Relaxed structures from a DFT study of these cases:
- an O vacancy with added 2 H near the interface of amorphous HfO2 on amorphous SiO2
- an O vacancy near the interface of amorphous HfO2 on amorphous SiO2

They can include metastable forms and reference structures, such as a clean host or a free molecule. Learned potentials proposed many of the starting structures, and made any amorphous part.

A periodic cell (H2Hf40O149Si35, charge +2), relaxed in HSE06:
226
Lattice="11 0 0 0 11 0 0 0 24.3671" pbc="T T T"
O 7.033 3.638 0.144
Hf 8.012 7.36 0.111
Si 8.029 2.341 0.204
Hf 3.249 10.716 0.289
O 0.809 8.601 0.497
O 1.158 3.283 0.577
O 7.084 1.189 0.939
Hf 4.323 7.565 0.934
O 9.337 2.793 1.092
Hf 10.587 4.666 1.115
Hf 10.794 10.197 1.233
O 8.711 5.752 1.334
O 6.236 8.054 1.269
O 1.516 0.236 1.39
O 9.019 8.669 1.444
Hf 7.31 10.057 1.522
O 3.93 0.834 1.914
O 3.401 9.244 1.902
O 9.164 0.149 2.023
Hf 2.242 2.151 2.084
O 0.548 5.947 2.341
O 4.247 3.277 2.41
O 3.37 6.672 2.487
Hf 5.692 1.875 2.617
O 7.413 2.921 2.939
O 5.817 10.752 2.892
Hf 7.804 4.913 2.986
O 0.205 9.06 2.995
O 0.314 1.795 3.127
Hf 9.3 1.904 3.118
O 9.78 4.159 3.226
O 1.907 3.826 3.269
Hf 1.636 7.603 3.277
O 5.87 5.457 3.434
O 7.632 9.251 3.395
Hf 3.801 4.914 3.539
Hf 9.355 8.279 3.505
Hf 3.654 10.453 3.527
O 2.597 1.101 4.006
O 8.221 6.64 4.055
Hf 0.36 4.978 4.319
O 8.252 0.606 4.406
O 10.865 7.054 4.546
O 2.74 8.775 4.51
O 5.491 1.636 4.603
O 2.151 6.016 4.673
Hf 6.629 10.238 4.841
Hf 1.098 1.918 5.089
O 9.962 2.355 5.241
O 7.484 4.428 5.246
O 4.629 10.253 5.24
O 3.945 3.917 5.327
Hf 6.505 6.333 5.319
O 6.109 8.293 5.377
O 9.345 8.988 5.469
O 4.495 6.359 5.606
O 1.289 3.829 5.778
O 0.331 0.168 5.871
Hf 9.24 0.316 6.137
O 10.12 5.205 6.075
Hf 4.524 2.184 6.241
Hf 4.12 8.422 6.161
Hf 8.83 3.673 6.411
Hf 9.886 7.243 6.387
Hf 2.8 5.203 6.553
O 2.51 1.664 6.687
O 7.338 10.652 6.706
O 7.916 6.628 6.922
O 8.442 1.841 7.189
O 0.529 7.994 7.242
O 2.814 9.815 7.346
Hf 0.841 10.011 7.442
O 4.95 0.613 7.534
O 5.995 2.902 7.503
O 3.171 7.033 7.525
O 5.088 8.761 7.949
O 9.841 10.429 7.93
O 3.461 3.74 7.951
O 1.255 5.437 8.017
O 10.998 2.892 8.139
Hf 6.829 0.961 8.223
H 10.266 2.287 8.319
O 5.632 5.756 8.337
Hf 2.007 2.233 8.526
O 8.765 4.199 8.467
O 0.996 0.477 8.889
Hf 7.674 6.053 8.862
Hf 4.083 10.38 8.942
Hf 1.775 7.309 8.975
Hf 5.168 3.911 9.148
O 9.706 6.566 9.052
Hf 10.766 4.744 9.197
Hf 4.831 7.401 9.392
O 3.474 1.386 9.531
O 8.554 1.201 9.616
O 0.475 8.897 9.62
O 6.166 10.48 9.581
O 3.172 8.649 9.666
O 6.931 7.63 9.772
Hf 10.178 10.905 9.909
O 6.105 2.229 9.997
H 1.458 3.695 10.032
O 3.331 6.131 10.092
O 6.9 4.644 10.19
Hf 8.056 3.011 10.407
O 0.804 6.102 10.518
O 9.086 9.324 10.669
O 9.91 3.799 10.836
Hf 10.324 7.667 10.836
O 3.985 3.744 10.876
Hf 7.067 9.358 10.982
O 10.686 1.156 11.336
O 5.128 8.393 11.279
O 3.981 10.691 11.288
Hf 4.262 1.76 11.459
Hf 2.506 5.01 11.537
O 8.909 6.632 11.846
O 7.42 10.924 12.113
Si 4.197 9.373 12.202
O 2.573 2.087 12.418
O 8.237 2.391 12.396
Hf 10.355 2.645 12.537
O 0.335 7.897 12.477
O 5.69 1.797 12.818
Si 7.173 1.222 13.002
O 0.827 4.236 12.992
O 7.238 8.204 12.963
O 2.954 8.708 12.98
O 3.399 5.832 13.074
Si 8.375 7.054 13.288
O 5.241 9.787 13.407
Si 1.951 1.513 13.81
O 2.174 10.935 13.845
O 0.381 1.791 13.952
Si 0.054 7.684 14.04
O 7.743 5.832 14.128
Si 6.162 8.687 14.147
O 9.45 7.817 14.23
O 9.653 4.099 14.297
Si 2.326 9.426 14.317
Si 4.304 6.047 14.405
O 5.333 7.329 14.38
O 7.588 0.935 14.528
Si 0.259 4.642 14.497
O 5.078 4.635 14.627
O 0.441 6.222 14.6
O 0.93 8.786 14.804
O 2.806 2.229 14.956
Si 8.38 4.765 15.167
O 7.087 9.409 15.258
O 3.341 9.338 15.559
Si 7.729 10.863 15.728
O 7.214 3.809 15.751
O 3.471 6.306 15.777
O 0.714 3.981 15.878
Si 5.592 3.919 15.997
O 9.268 10.933 16.243
O 4.948 2.467 16.317
Si 3.391 2.029 16.441
O 9.149 5.465 16.383
O 3.068 0.541 16.942
O 0.317 1.511 16.868
O 6.882 0.3 17.013
Si 3.361 9.97 17.047
Si 0.909 3.007 17.169
O 5.081 4.844 17.236
Si 4.205 6.219 17.232
O 2.507 2.974 17.419
Si 10.038 0.7 17.462
O 5.306 7.377 17.465
O 4.813 9.882 17.647
Si 8.939 5.747 17.966
O 2.414 9.096 18.009
O 9.166 1.838 18.248
O 7.621 6.587 18.16
Si 6.202 10.408 18.16
O 3.096 6.485 18.372
O 0.16 3.522 18.51
O 10.204 6.577 18.486
O 7.027 9.066 18.538
Si 6.452 7.553 18.593
O 10.412 10.607 18.591
O 8.707 4.366 18.751
Si 9.683 3.137 19.081
Si 2.612 7.884 19.073
O 6.016 0.312 19.46
O 1.211 7.616 19.751
Si 10.67 7.249 19.87
O 5.934 7.137 20.071
Si 9.918 10.219 20.087
O 3.653 8.345 20.238
O 9.864 8.614 20.205
O 8.459 10.813 20.419
Si 7.036 0.522 20.673
O 9.653 2.908 20.695
O 7.195 2.107 20.845
O 10.438 6.18 21.071
Si 4.75 7.525 21.109
O 10.967 10.874 21.138
Si 8.351 2.865 21.662
O 3.993 6.231 21.721
O 6.348 10.925 21.991
O 7.802 4.321 22.084
O 5.426 8.456 22.274
O 1.029 7.507 22.538
Si 0.448 0.299 22.604
O 0.997 1.837 22.616
Si 10.657 6.585 22.623
O 5.194 4.163 22.743
O 2.599 4.077 22.805
Si 3.881 5.106 22.899
Si 6.1 9.735 23.012
O 1.747 10.256 22.98
O 8.565 2.045 23.065
O 9.414 7.445 23.143
Si 6.67 4.588 23.218
Si 1.938 2.793 23.544
Si 1.625 8.623 23.494
O 6.722 6.12 23.645
O 10.817 5.358 23.672
O 7.463 9.356 23.828
O 10.428 10.947 23.777
O 3.196 8.565 23.869
O 3.015 1.785 24.231
O 5.177 10.305 24.227
O 3.914 5.893 24.307

A periodic cell (H2Hf40O149Si35, charge +2), relaxed in HSE06:
226
Lattice="11 0 0 0 11 0 0 0 24.3671" pbc="T T T"
Hf 8.025 7.346 0.133
Si 8.03 2.333 0.207
O 7.029 3.627 0.152
Hf 3.254 10.698 0.272
O 0.802 8.593 0.504
O 1.173 3.276 0.584
O 7.081 1.18 0.932
Hf 4.335 7.558 0.922
O 9.338 2.788 1.096
Hf 10.595 4.654 1.137
O 8.723 5.723 1.335
O 6.247 8.038 1.285
Hf 10.793 10.186 1.257
O 1.536 0.206 1.385
O 9.03 8.646 1.474
Hf 7.321 10.046 1.533
O 3.944 0.818 1.892
O 3.407 9.223 1.902
O 9.146 0.135 2.022
Hf 2.235 2.114 2.07
O 4.202 3.274 2.404
O 0.555 5.938 2.376
O 3.384 6.657 2.474
Hf 5.684 1.876 2.592
O 7.409 2.91 2.935
O 5.843 10.759 2.893
Hf 7.813 4.895 2.987
O 0.213 9.045 3.01
O 0.29 1.729 3.079
Hf 9.301 1.894 3.117
O 9.787 4.154 3.242
Hf 1.664 7.602 3.276
O 1.83 3.712 3.37
O 5.865 5.418 3.446
O 7.656 9.253 3.417
Hf 3.815 4.912 3.548
Hf 3.675 10.446 3.514
Hf 9.373 8.273 3.556
O 2.615 1.088 3.989
O 8.214 6.632 4.03
O 8.275 0.61 4.427
Hf 0.34 5.014 4.364
O 2.751 8.777 4.514
O 5.481 1.654 4.576
O 2.168 6.014 4.647
O 10.879 7.072 4.618
Hf 6.661 10.233 4.856
Hf 1.128 2.025 5.013
O 9.972 2.388 5.249
O 4.667 10.243 5.21
O 3.922 3.923 5.325
O 7.515 4.423 5.263
Hf 6.526 6.324 5.322
O 6.149 8.288 5.392
O 9.361 8.986 5.532
O 4.511 6.358 5.605
O 0.327 0.207 5.713
O 1.278 3.893 5.825
Hf 9.261 0.345 6.15
O 10.113 5.232 6.136
Hf 4.49 2.183 6.196
Hf 4.166 8.428 6.165
Hf 8.858 3.675 6.441
Hf 9.915 7.263 6.496
O 2.479 1.663 6.638
Hf 2.804 5.241 6.572
O 7.377 10.647 6.728
O 7.91 6.646 6.921
O 8.405 1.848 7.204
O 2.903 9.82 7.236
Hf 0.968 10.107 7.227
O 0.564 8.117 7.294
O 4.929 0.6 7.478
O 5.927 2.903 7.474
O 3.213 7.063 7.554
O 10.022 10.546 7.947
O 3.419 3.778 7.954
O 1.249 5.552 7.982
O 5.106 8.813 7.955
Hf 6.742 0.982 8.201
O 0.106 2.902 8.23
O 5.623 5.75 8.338
Hf 1.964 2.254 8.491
O 8.72 4.187 8.507
H 9.112 1.582 8.742
O 1.304 0.31 8.865
Hf 7.668 6.078 8.855
Hf 4.008 10.436 8.931
O 9.713 6.588 8.966
Hf 1.761 7.335 8.995
Hf 5.131 3.909 9.143
Hf 10.815 4.651 9.136
Hf 4.817 7.434 9.36
O 3.587 1.508 9.523
O 8.681 1.264 9.564
O 3.156 8.701 9.631
O 6.141 10.548 9.59
O 6.925 7.663 9.737
O 0.494 8.875 9.804
O 6.204 2.277 9.938
Hf 10.467 10.714 9.92
H 1.509 3.721 10.07
O 3.315 6.183 10.107
O 6.866 4.726 10.245
Hf 8.033 3.151 10.431
O 0.792 6.083 10.498
O 9.098 9.3 10.624
O 9.92 3.834 10.845
Hf 10.281 7.568 10.85
O 4.006 3.787 10.915
Hf 7.078 9.38 10.946
O 5.12 8.435 11.243
O 10.8 1.103 11.278
O 3.922 10.718 11.278
Hf 4.214 1.786 11.475
Hf 2.49 5.043 11.532
O 8.836 6.593 11.848
O 7.46 10.929 12.085
Si 4.178 9.396 12.176
O 2.532 2.065 12.431
O 8.279 2.376 12.363
Hf 10.396 2.598 12.464
O 0.307 7.796 12.485
O 5.721 1.812 12.758
O 7.216 8.211 12.949
Si 7.195 1.226 12.97
O 0.813 4.214 12.992
O 2.942 8.714 12.958
O 3.366 5.848 13.093
Si 8.329 7.042 13.295
O 5.224 9.81 13.381
Si 1.913 1.491 13.826
O 2.124 10.913 13.854
O 0.343 1.775 13.955
O 7.704 5.826 14.145
Si 0.029 7.631 14.051
Si 6.136 8.703 14.126
O 9.423 7.792 14.225
O 9.622 4.085 14.288
Si 2.304 9.402 14.306
Si 4.283 6.058 14.412
O 5.306 7.347 14.37
O 7.579 0.937 14.506
Si 0.226 4.602 14.495
O 5.059 4.645 14.632
O 0.409 6.181 14.635
O 0.916 8.745 14.788
O 2.782 2.204 14.961
Si 8.361 4.75 15.167
O 7.062 9.421 15.24
O 3.32 9.326 15.549
O 7.193 3.794 15.749
Si 7.71 10.87 15.713
O 3.464 6.314 15.793
O 0.683 3.936 15.874
Si 5.574 3.916 15.995
O 9.245 10.922 16.24
O 4.926 2.463 16.308
Si 3.374 2.016 16.444
O 9.128 5.448 16.387
O 3.061 0.526 16.946
O 0.306 1.478 16.881
O 6.861 0.308 16.998
Si 3.352 9.954 17.04
Si 0.889 2.979 17.172
O 5.068 4.832 17.242
Si 4.202 6.213 17.243
O 2.488 2.956 17.422
Si 10.018 0.676 17.466
O 5.31 7.364 17.47
O 4.809 9.866 17.63
Si 8.933 5.729 17.971
O 2.413 9.082 18.011
Si 6.194 10.406 18.146
O 7.628 6.585 18.181
O 9.148 1.816 18.251
O 3.101 6.478 18.391
O 0.142 3.498 18.512
O 10.206 6.546 18.496
O 7.028 9.068 18.521
Si 6.456 7.555 18.594
O 10.389 10.581 18.596
O 8.691 4.347 18.752
Si 9.665 3.116 19.081
Si 2.609 7.877 19.083
O 6.006 0.301 19.453
O 1.204 7.61 19.757
Si 10.666 7.228 19.878
O 5.936 7.15 20.075
Si 9.901 10.196 20.094
O 9.853 8.59 20.213
O 3.646 8.342 20.251
O 8.442 10.791 20.425
Si 7.021 0.502 20.674
O 9.636 2.89 20.695
O 7.178 2.086 20.86
O 10.442 6.16 21.083
Si 4.748 7.517 21.113
O 10.944 10.858 21.151
Si 8.339 2.85 21.665
O 3.993 6.214 21.71
O 6.333 10.896 21.989
O 7.794 4.308 22.09
O 5.424 8.427 22.296
O 1.029 7.492 22.546
Si 0.433 0.287 22.613
O 0.981 1.828 22.622
Si 10.66 6.566 22.635
O 2.597 4.064 22.799
O 5.192 4.155 22.751
Si 3.878 5.096 22.893
Si 6.108 9.71 23.02
O 1.737 10.245 22.978
O 8.565 2.035 23.069
Si 6.668 4.581 23.228
O 9.417 7.424 23.155
Si 1.936 2.781 23.539
Si 1.615 8.615 23.5
O 10.829 5.346 23.692
O 6.725 6.11 23.665
O 7.474 9.339 23.836
O 10.428 10.938 23.799
O 3.189 8.561 23.868
O 3.011 1.764 24.214
O 5.186 10.274 24.24
O 3.905 5.89 24.297

A periodic cell (H2Hf40O149Si35, charge +1, net moment 1 μB), relaxed in HSE06:
226
Lattice="11 0 0 0 11 0 0 0 24.3671" pbc="T T T"
O 7.007 3.635 0.13
Hf 8.017 7.359 0.134
Si 8.007 2.34 0.197
Hf 3.241 10.727 0.282
O 0.784 8.607 0.502
O 1.147 3.274 0.567
O 7.082 1.188 0.94
Hf 4.331 7.587 0.918
O 9.319 2.802 1.076
Hf 10.592 4.663 1.127
O 8.716 5.732 1.314
O 6.244 8.052 1.281
Hf 10.789 10.205 1.255
O 1.525 0.231 1.378
O 9.028 8.657 1.474
Hf 7.324 10.072 1.55
O 3.944 0.842 1.896
O 3.404 9.25 1.904
O 9.154 0.151 2.036
Hf 2.244 2.159 2.076
O 0.535 5.98 2.343
O 4.218 3.288 2.406
O 3.397 6.699 2.474
Hf 5.676 1.894 2.663
O 7.415 2.914 2.945
O 5.854 10.782 2.911
Hf 7.818 4.902 2.97
O 0.21 9.074 3.003
O 0.3 1.803 3.064
Hf 9.305 1.913 3.119
O 9.796 4.166 3.219
O 1.866 3.802 3.288
Hf 1.663 7.625 3.259
O 5.889 5.422 3.41
O 7.667 9.266 3.425
Hf 3.818 4.941 3.547
Hf 3.673 10.472 3.516
Hf 9.385 8.286 3.561
O 2.593 1.109 3.98
O 8.24 6.629 4.021
Hf 0.347 5.05 4.328
O 8.262 0.625 4.435
O 2.704 8.817 4.507
O 5.411 1.673 4.629
O 2.175 6.046 4.625
O 10.891 7.098 4.607
Hf 6.676 10.224 4.882
Hf 1.114 2.029 5.026
O 9.954 2.378 5.236
O 4.694 10.19 5.169
O 3.896 3.909 5.295
O 7.526 4.417 5.256
Hf 6.561 6.3 5.316
O 6.199 8.264 5.389
O 4.543 6.313 5.544
O 9.38 8.987 5.544
O 0.277 0.203 5.572
O 1.271 3.916 5.751
O 10.116 5.245 6.098
Hf 4.208 8.37 6.119
Hf 9.245 0.39 6.157
Hf 4.426 2.227 6.294
Hf 8.873 3.671 6.45
Hf 9.894 7.245 6.507
Hf 2.797 5.202 6.562
O 2.415 1.646 6.662
O 7.4 10.654 6.753
O 7.911 6.647 6.926
O 2.952 9.759 7.049
Hf 1.034 10.01 6.952
O 8.393 1.859 7.241
O 0.566 8.096 7.288
O 4.937 0.587 7.454
O 3.211 7.042 7.483
O 5.906 2.915 7.55
O 3.403 3.743 7.933
O 1.24 5.548 7.917
O 5.098 8.828 7.905
O 10.161 10.555 7.898
O 0.043 2.911 8.01
Hf 6.726 1.001 8.247
O 8.748 4.266 8.427
O 5.636 5.782 8.363
Hf 1.794 2.105 8.601
O 1.565 0.007 8.653
Hf 3.846 10.462 8.81
H 9.171 1.662 8.891
Hf 7.672 6.07 8.882
O 9.731 6.631 8.937
Hf 10.78 4.638 9.001
Hf 1.798 7.292 8.963
Hf 5.104 3.952 9.189
Hf 4.863 7.501 9.356
O 3.549 1.511 9.486
O 3.163 8.708 9.567
O 6.192 10.558 9.587
O 8.691 1.294 9.657
O 6.96 7.704 9.729
Hf 10.646 10.614 9.792
H 1.417 3.649 9.947
O 0.563 8.798 9.873
O 6.122 2.277 10.041
O 3.361 6.214 10.052
O 6.897 4.698 10.235
O 0.469 1.329 10.432
O 0.809 6.039 10.42
Hf 8.027 3.095 10.643
O 9.201 9.346 10.659
O 9.968 3.802 10.776
Hf 10.311 7.508 10.859
Hf 7.144 9.435 10.933
O 3.965 3.82 10.953
O 5.139 8.492 11.231
O 3.885 10.745 11.266
Hf 4.247 1.793 11.426
Hf 2.514 5.19 11.598
Hf 0.448 2.835 11.82
O 8.765 6.589 11.754
O 7.404 10.954 12.143
Si 4.184 9.436 12.161
O 2.475 2.047 12.389
O 7.965 2.494 12.461
O 0.367 7.47 12.513
O 5.536 1.678 12.881
O 7.192 8.226 12.911
O 2.911 8.749 12.893
Si 7.085 1.248 13.046
O 0.909 4.413 13.169
O 3.404 5.96 13.176
Si 8.27 7.013 13.217
O 5.183 9.807 13.416
O 0.282 1.806 13.531
Si 1.824 1.456 13.794
O 2.05 10.896 13.877
O 7.608 5.819 14.06
Si 0.005 7.53 14.076
O 9.398 7.741 14.12
Si 6.144 8.718 14.115
Si 2.254 9.37 14.258
O 5.343 7.371 14.438
O 9.583 4.238 14.502
Si 4.31 6.103 14.491
O 7.487 0.949 14.576
Si 0.17 4.633 14.629
O 5.035 4.662 14.679
O 0.836 8.757 14.689
O 0.364 6.21 14.912
O 2.638 2.167 14.966
Si 8.267 4.869 15.211
O 7.083 9.406 15.23
O 3.241 9.242 15.52
Si 7.694 10.855 15.724
O 7.165 3.83 15.794
O 3.547 6.357 15.909
O 0.66 3.88 15.963
Si 5.55 3.881 16.007
O 4.908 2.406 16.192
O 9.239 10.877 16.226
Si 3.37 1.956 16.39
O 8.762 5.797 16.436
O 3.165 0.453 16.895
O 0.328 1.39 16.858
O 6.859 0.242 17.04
Si 3.374 9.874 16.997
Si 0.917 2.884 17.205
O 5 4.691 17.311
Si 4.312 6.166 17.331
Si 10.03 0.604 17.447
O 2.519 2.851 17.434
O 5.589 7.139 17.515
O 4.85 9.669 17.542
Si 8.938 5.755 18.033
O 2.426 9.092 18.037
Si 6.181 10.297 18.137
O 9.168 1.729 18.252
O 10.318 6.464 18.462
O 3.268 6.553 18.496
O 0.218 3.336 18.594
O 8.783 4.251 18.561
O 7.068 9.012 18.56
O 10.397 10.509 18.579
O 7.807 6.553 18.798
Si 6.545 7.495 18.763
Si 9.691 3.038 19.058
Si 2.642 7.917 19.137
O 5.937 0.183 19.449
O 1.235 7.572 19.759
Si 10.697 7.185 19.855
Si 9.887 10.151 20.076
O 5.84 7.214 20.182
O 9.874 8.544 20.191
O 3.587 8.445 20.36
O 8.415 10.733 20.392
Si 6.985 0.436 20.64
O 9.575 2.881 20.673
O 7.139 2.024 20.81
O 10.455 6.138 21.077
O 10.903 10.845 21.143
Si 4.663 7.574 21.209
Si 8.272 2.819 21.632
O 3.896 6.26 21.758
O 7.716 4.277 22.036
O 6.313 10.861 21.977
O 5.375 8.424 22.412
O 1.006 7.516 22.542
Si 0.406 0.289 22.6
O 0.96 1.829 22.602
Si 10.646 6.576 22.624
O 5.149 4.191 22.745
O 2.559 4.077 22.802
Si 3.83 5.117 22.918
O 8.511 2.029 23.047
O 1.713 10.258 22.968
O 9.394 7.429 23.133
Si 6.095 9.726 23.063
Si 6.638 4.589 23.21
Si 1.909 2.781 23.529
Si 1.595 8.636 23.497
O 6.729 6.116 23.647
O 10.82 5.361 23.683
O 10.405 10.95 23.793
O 3.166 8.587 23.874
O 7.474 9.367 23.853
O 3.002 1.778 24.195
O 3.881 5.899 24.326
O 5.183 10.314 24.27

A periodic cell (H2Hf40O149Si35, charge +1, net moment 1 μB), relaxed in HSE06:
226
Lattice="11 0 0 0 11 0 0 0 24.3671" pbc="T T T"
O 6.988 3.646 0.1
Hf 8 7.359 0.112
Si 7.984 2.351 0.173
Hf 3.237 10.718 0.254
O 0.748 8.617 0.47
O 1.135 3.274 0.57
O 7.045 1.208 0.921
Hf 4.31 7.579 0.917
O 9.3 2.807 1.048
Hf 10.568 4.666 1.121
Hf 10.769 10.218 1.237
O 1.522 0.218 1.331
O 8.698 5.754 1.322
O 6.224 8.044 1.261
O 9.009 8.666 1.447
Hf 7.302 10.077 1.524
O 3.931 0.84 1.868
O 3.392 9.245 1.886
O 9.112 0.155 1.987
Hf 2.211 2.112 2.05
O 0.57 5.926 2.343
O 4.179 3.3 2.408
O 3.377 6.691 2.479
Hf 5.659 1.902 2.612
O 7.383 2.945 2.905
O 5.823 10.787 2.892
O 0.264 1.709 3.019
Hf 7.792 4.923 2.984
O 0.204 9.071 2.976
Hf 9.291 1.922 3.084
O 9.774 4.173 3.196
Hf 1.644 7.616 3.278
O 1.783 3.664 3.394
O 5.856 5.472 3.416
O 7.641 9.283 3.399
Hf 9.36 8.293 3.514
Hf 3.669 10.455 3.504
Hf 3.844 4.949 3.554
O 2.573 1.063 3.926
O 8.22 6.659 4.032
Hf 0.346 5.016 4.341
O 8.261 0.648 4.394
O 2.726 8.797 4.506
O 5.473 1.683 4.598
O 2.179 6.007 4.633
O 10.894 7.095 4.556
Hf 6.649 10.271 4.852
Hf 1.147 2.053 4.974
O 9.99 2.43 5.184
O 7.478 4.453 5.216
O 4.656 10.256 5.203
O 3.951 3.94 5.306
Hf 6.546 6.368 5.34
O 6.156 8.321 5.376
O 9.359 8.995 5.47
O 4.537 6.366 5.603
O 0.332 0.237 5.66
O 1.284 3.905 5.839
O 10.099 5.263 6.029
Hf 9.271 0.381 6.111
Hf 4.162 8.435 6.161
Hf 4.561 2.246 6.278
Hf 8.838 3.706 6.39
Hf 9.892 7.281 6.439
O 2.537 1.702 6.571
Hf 2.82 5.221 6.572
O 7.379 10.702 6.708
O 7.911 6.665 6.941
Hf 0.963 10.067 7.128
O 8.502 1.871 7.206
O 0.555 8.065 7.248
O 2.913 9.835 7.222
O 4.982 0.653 7.522
O 3.171 7.068 7.496
O 6.056 2.925 7.553
O 9.972 10.419 7.819
O 3.509 3.731 7.921
O 5.12 8.78 7.927
O 1.254 5.495 7.967
O 10.97 2.827 8.067
Hf 6.871 0.994 8.262
H 10.203 2.267 8.26
O 8.85 4.314 8.338
Hf 1.987 2.208 8.446
O 5.645 5.76 8.414
O 1.166 0.35 8.651
Hf 7.697 6.044 8.908
Hf 4.083 10.43 8.914
O 9.735 6.617 9.025
Hf 1.77 7.35 8.974
Hf 10.78 4.72 9.112
Hf 5.202 3.906 9.218
Hf 4.84 7.446 9.394
O 3.461 1.433 9.521
O 3.162 8.724 9.595
O 6.156 10.491 9.561
O 8.567 1.122 9.667
O 6.926 7.643 9.788
O 0.472 8.87 9.766
Hf 10.328 10.749 9.79
H 1.42 3.618 9.886
O 6.065 2.196 10.078
O 3.321 6.226 10.075
O 7.007 4.549 10.158
O 0.802 6.077 10.461
Hf 8.094 2.87 10.625
O 9.116 9.32 10.716
O 9.966 3.738 10.782
O 0.091 1.124 10.932
O 3.966 3.808 10.931
Hf 10.321 7.592 10.884
Hf 7.093 9.393 10.974
O 5.104 8.454 11.27
O 3.96 10.74 11.302
Hf 4.227 1.801 11.464
Hf 2.499 5.171 11.614
O 8.795 6.588 11.752
Hf 0.381 2.777 11.96
Si 4.176 9.418 12.211
O 7.279 10.906 12.189
O 2.439 2.041 12.427
O 7.984 2.407 12.481
O 0.374 7.532 12.538
O 5.505 1.712 12.928
O 7.181 8.186 12.926
O 2.869 8.779 12.917
Si 7.038 1.22 13.085
O 0.936 4.458 13.183
O 3.442 5.926 13.178
Si 8.282 6.985 13.213
O 5.165 9.755 13.478
O 0.329 1.924 13.768
Si 1.864 1.495 13.892
O 7.63 5.775 14.042
O 2.054 10.931 13.961
Si -0.001 7.554 14.099
O 9.387 7.724 14.136
Si 6.155 8.676 14.152
Si 2.227 9.392 14.294
O 9.631 4.239 14.541
Si 4.327 6.058 14.51
O 5.368 7.323 14.482
O 7.448 0.923 14.61
O 5.053 4.618 14.713
Si 0.216 4.654 14.659
O 0.803 8.793 14.726
O 0.384 6.237 14.931
O 2.772 2.198 14.995
Si 8.296 4.865 15.219
O 7.111 9.373 15.249
O 3.227 9.22 15.539
Si 7.718 10.826 15.74
O 7.204 3.825 15.82
O 3.551 6.317 15.92
O 0.732 3.917 15.995
Si 5.592 3.865 16.049
O 9.276 10.889 16.198
O 4.983 2.382 16.287
Si 3.436 1.952 16.446
O 8.759 5.828 16.43
O 3.188 0.445 16.918
O 0.367 1.404 16.862
Si 3.387 9.864 17.006
O 6.919 0.195 17.082
Si 0.962 2.894 17.224
O 5.027 4.686 17.341
Si 4.314 6.149 17.345
Si 10.06 0.614 17.427
O 2.56 2.843 17.475
O 5.583 7.131 17.538
O 4.874 9.651 17.517
Si 8.947 5.765 18.025
O 2.439 9.092 18.051
O 9.196 1.737 18.234
Si 6.19 10.264 18.155
O 10.32 6.489 18.449
O 8.819 4.253 18.531
O 3.259 6.538 18.501
O 0.251 3.335 18.611
O 7.056 8.981 18.617
O 10.404 10.51 18.561
O 7.807 6.526 18.814
Si 6.539 7.46 18.792
Si 9.715 3.041 19.047
Si 2.644 7.908 19.139
O 5.916 0.167 19.451
Si 10.696 7.196 19.849
O 1.236 7.576 19.767
Si 9.885 10.161 20.057
O 5.833 7.155 20.206
O 9.875 8.556 20.185
O 3.6 8.441 20.351
O 8.412 10.745 20.369
Si 6.979 0.438 20.626
O 9.571 2.884 20.661
O 7.129 2.028 20.78
O 10.443 6.141 21.063
O 10.898 10.861 21.123
Si 4.656 7.563 21.213
Si 8.26 2.821 21.607
O 3.861 6.271 21.771
O 7.701 4.28 22.005
O 6.318 10.871 21.973
O 5.368 8.431 22.401
O 0.997 7.507 22.529
Si 0.399 0.294 22.582
O 0.946 1.837 22.593
Si 10.633 6.574 22.612
O 5.131 4.195 22.718
O 2.539 4.083 22.801
Si 3.811 5.117 22.918
O 1.706 10.258 22.942
O 8.487 2.031 23.025
Si 6.091 9.729 23.048
O 9.381 7.429 23.117
Si 6.621 4.595 23.176
Si 1.893 2.785 23.524
Si 1.577 8.637 23.479
O 6.718 6.122 23.612
O 10.798 5.36 23.675
O 7.468 9.366 23.836
O 10.396 10.957 23.772
O 3.148 8.582 23.865
O 2.989 1.779 24.179
O 3.875 5.884 24.333
O 5.185 10.316 24.262
